{"compound": "Y2Sc2BBr5", "space_group": "C2/m", "system": "neutral Y-on-Sc antisite, 30-atom cell, from the pure elements", "method": "MACE-MPA-0 (machine-learned potential)", "formation enthalpy [eV]": -0.20}
{"compound": "Mo", "space_group": "Im-3m", "system": "Sr at a substitutional site, 3.12% Sr", "method": "r2SCAN", "lattice parameter a [Å]": 3.171, "average distance from the dopant site to its 8 nearest neighbors [Å]": 2.849, "change in average atomic volume [%]": 1.901}
{"compound": "CoIrHfSc(110) surface", "space_group": "F-43m", "system": "4.5 Å film", "method": "PBEsol", "electronic DOS in a window of about ±0.2 eV centered on the Fermi energy [states/eV per atom]": 0.813, "maximum spin magnetic moment on a single atom [μB]": 0.000}
{"compound": "Zr2Si", "space_group": "I4/mcm", "system": "Mo substituting for Si, 1 in 8", "method": "PBEsol", "electronic DOS in a window of about ±0.4 eV centered on the Fermi energy [states/eV per atom]": 0.760}
{"compound": "NiSrSi3", "space_group": "I4mm", "method": "PBEsol", "electronic DOS in a window of about ±0.2 eV centered on the Fermi energy [states/eV per atom]": 0.311}
{"compound": "YFrO2(11-20) surface", "space_group": "P6_3/mmc", "system": "7.1 Å film", "method": "PET-MAD-S 1.6 (machine-learned potential)", "surface energy σ [J m-2]": 0.50}
{"compound": "Mg2SrI6", "space_group": "C2/m", "system": "2D slab, 1 layer", "method": "r2SCAN+D3(BJ)", "energy of cleavage [J m-2]": 0.16}
{"compound": "Pd3Au4Fe2", "space_group": "C2/m", "method": "r2SCAN", "electronic DOS in a window of about ±0.4 eV centered on the Fermi energy [states/eV per atom]": 0.591, "spin polarization P close to the Fermi level [%]": -51.93, "maximum spin magnetic moment on a single atom [μB]": 3.499}
{"compound": "AlBNP", "space_group": "Pmc2_1", "system": "neutral Al-site vacancy, 64-atom cell", "method": "r2SCAN+D3(BJ)-ATM", "remark": "doubtful: the cell isn't fully relaxed", "total spin magnetic moment of the cell [μB]": 1.339, "maximum spin magnetic moment on a single atom [μB]": 0.277}
{"compound": "Al2VTi4C3", "space_group": "R-3m", "method": "v2-sregTM", "electronic DOS in a window of about ±0.4 eV centered on the Fermi energy [states/eV per atom]": 0.367}
{"compound": "NiTe", "space_group": "R3m", "system": "(11-20) surface, 5.2 Å film", "method": "optB88-vdW", "remark": "doubtful: it includes the strain energy of another functional's geometry", "surface energy σ [J m-2]": 0.70}
{"compound": "GaIn2Ti9N3", "space_group": "P-3m1", "method": "SevenNet-0 (machine-learned potential)", "formation energy per atom [eV/atom]": -1.00}
{"compound": "SiBiSe3", "space_group": "R-3", "system": "In on the Si site, 1 in 6", "method": "HISS", "computed largest spacing between adjacent energy levels near the Fermi level [eV]": 0.722, "computed HOMO-LUMO energy gap ΔE_HL [eV]": 0.000, "maximum spin magnetic moment on a single atom [μB]": 0.112}
{"compound": "ZnSbN", "space_group": "Cm", "system": "Cd on the Zn site (site 2 of 2), 1 in 10", "method": "rVV10", "remark": "doubtful: the average over energy may be far from the value at the Fermi level itself, and can even change the other way", "electronic DOS in a window of about ±0.4 eV centered on the Fermi energy [states/eV per atom]": 0.197}
{"compound": "BiZnSrH", "space_group": "P3m1", "method": "PET-OMat-S (machine-learned potential)", "remark": "without LO-TO splitting", "maximum zone-center phonon frequency (no LO-TO splitting) [cm^-1]": 1205}
{"compound": "NiRh4Si2(10-11) surface", "space_group": "R-3m", "system": "10.3 Å film", "method": "vdW-DF-C09", "net magnetization [Bohr magnetons per atom]": 0.13}